Q: What does r2SCAN give for Sb_Se (site 5 of 6) in a sheet of ordered PtS0.5Se1.5 (16.7% Sb doping) (remark: doubtful)?
A: The work function Φ is 5.93 eV.

Task: estimate the r2SCAN result for a (001)-oriented surface of CrAu8Ag2 (P-1) (t_film = 15.1 Å) (remark: not the ground state).
Answer: work function Φ 4.83 eV

Q: What does PBEsol give for the (110) surface of TiMnFeAl (F-43m) (4.1 Å film) (remark: doubtful)?
A: The work function Φ is 4.36 eV.

Q: What does HSE06 give for a (100)-oriented surface of Ag3Al (C2/m) (t_film = 10.0 Å)?
A: The work function Φ is 4.15 eV.

Q: What does HSEsol give for a (10-10)-oriented surface of MgNi2In (P63/mmc) (t_film = 3.7 Å) (remark: doubtful)?
A: The work function Φ is 4.52 eV.

Q: What does r2SCAN give for a (100)-oriented surface of La4HfAs5 (I4) (t_film = 4.7 Å)?
A: The work function Φ is 3.14 eV.

Q: What does r2SCAN+SOC give for a (100)-oriented surface of SrRhGe3 (I4mm) (t_film = 8.8 Å)?
A: The work function Φ is 3.78 eV.

Task: estimate the r2SCAN+rVV10+SOC result for the (11-20) surface of Zr4Sn2CN (P-3m1) (8.3 Å film).
Answer: work function Φ 3.53 eV

Q: What does PBEsol give for a (10-11)-oriented surface of Ti7Co6 (R-3m) (t_film = 12.5 Å)?
A: The work function Φ is 3.91 eV.

Task: estimate the PBEsol result for the (11-20) surface of CoAgAl2 (P-3m1) (8.5 Å film).
Answer: work function Φ 4.29 eV

Task: estimate the r2SCAN+SOC result for a (010)-oriented surface of Y6Bi3TeSe2 (C2/m) (t_film = 19.2 Å).
Answer: work function Φ 3.15 eV

Task: estimate the MGGAC result for a (010)-oriented surface of VHf3NbC5 (Imm2) (t_film = 4.5 Å).
Answer: work function Φ 3.08 eV